First-principles data

Crystal & Space group & System & Theory & Remark & Electron affinity [eV] \\
\hline
Zn$_3$S$_2$Te & P3m1, #156 & (11-20) surface, film thickness 5.9 Å & HISS & - & 3.19 \\
CsKPdH$_2$ & I4mm, #107 & (110) surface, film thickness 6.0 Å & HSEsol & - & 1.25 \\
YRuO4 & P21/c & (001) surface, 7.2 Å film & HSE06 & doubtful & 4.71 \\
TlCdInBr6 & P312 & (11-20) surface, 10.5 Å film & HISS & - & 3.64 \\